DFT results

the formation of one Al adatom and one surface-bound acac ligand from Al(acac) adsorbed on Rh(111) (acac: acetylacetonate) was studied in RPBE//rev-vdW-DF2, where its activation barrier relative to the adsorbed reactant equals 2.72 eV.
Within optB88-vdW//rev-vdW-DF2, the reaction Ru(C2H5)Cp(CO)2* → Ru(CH3CH)Cp(CO)2* + H* on Ru(0001) precovered with 5.0 O per nm² (1.59 nm² of surface per periodic cell) (remark: the same calculation in rev-vdW-DF2 missed its lab check on clean surfaces' barriers) is found to have an activation barrier relative to the adsorbed reactant of 0.58 eV, an apparent activation energy relative to the gas-phase reactant of -1.52 eV and a change in transition-state energy from the clean surface, with both energies relative to the gas of 0.77 eV.
Within optB88-vdW//rev-vdW-DF2, the elementary step MoO$_2$Cl$_2$* → MoOCl$_2$* + O* on NH-covered Mo(110) with 7.1 preadsorbed NH per nm² (1.12 nm² of surface per periodic cell) (remark: the same calculation in rev-vdW-DF2 missed its lab check on clean surfaces' barriers; the layer rearranges into a higher form than its reference, and a lower one may exist; an adsorbed state may be short-lived; it may split as it lands; the layer has a lower arrangement that the search missed; the search may have missed a lower arrangement of the layer) is found to have an activation barrier relative to the adsorbed reactant of 0.42 eV.